Simulation summary

Within harmonic transition-state theory on rev-vdW-DF2, bond cleavage in adsorbed SiCl2N(C(CH3)(NCH(CH3)2))(CH(CH3)2) yielding the adsorbates SiClN(C(CH3)(NCH(CH3)2))(CH(CH3)2) and Cl on CoSi(100) with mixed Co/Si termination (remark: this method missed its lab check on barriers) is found to have a 200 °C forward rate constant, log10(k/s⁻¹) of 7.7, a 300 °C forward rate constant, log10(k/s⁻¹) of 8.6, a 400 °C forward rate constant, log10(k/s⁻¹) of 9.2 and a lg(k_rev/s⁻¹) at 300 °C, site-normalised, unit coverages of 8.7.
the reaction Pt(cyclo[C(CH2)CHCHCHCH])* → Pt* + cyclo[C(CH2)CHCHCHCH]* on Si-terminated PtSi(011) (axes b < a < c) was studied in harmonic transition-state theory on RPBE//rev-vdW-DF2 (remark: the saddle has no imaginary mode on a rigid slab), where its 200 °C forward rate constant, log10(k/s⁻¹) equals 7.4, its 300 °C forward rate constant, log10(k/s⁻¹) equals 8.4, its 400 °C forward rate constant, log10(k/s⁻¹) equals 9.2 and its lg(k_rev/s⁻¹) at 300 °C, site-normalised, unit coverages equals 13.1.